[PET-OMat-S (machine-learned potential)] Al4GaN2P3 (I-4m2, #119) (remark: without LO-TO splitting): ω_max(Γ) = 577 cm⁻¹
[DFT (r2SCAN)] CdAuLaSb2 (P3m1, #156), on the lattice of LaAuZnSb2 (remark: without LO-TO splitting): ω_max(Γ) = 168 cm⁻¹
[DFT (PBEsol)] B20 AlPt (P213, #198) (remark: without LO-TO splitting): ω_max(Γ) = 345 cm⁻¹
[DFT (PBEsol)] gallium(II) oxide (GaO) (Immm, #71), at 2 GPa (remark: without LO-TO splitting): ω_max(Γ) = 574 cm⁻¹
[hybrid DFT (HSE06)] AuPd2V (P4/mmm, #123), -0.75% uniaxial strain along [100] (remark: without LO-TO splitting): ω_max(Γ) = 267 cm⁻¹
[DFT (PBEsol)] ordered Hf2Ta0.5Nb0.5C3 (C2/m, #12) (remark: without LO-TO splitting): ω_max(Γ) = 703 cm⁻¹
[PET-OMat-S (machine-learned potential)] NbP2 (C2/m) (remark: without LO-TO splitting): ω_max(Γ) = 393 cm⁻¹
[DFT (r2SCAN)] ZnCuBa2 (R3m, #160), at 3 GPa (remark: without LO-TO splitting): ω_max(Γ) = 163 cm⁻¹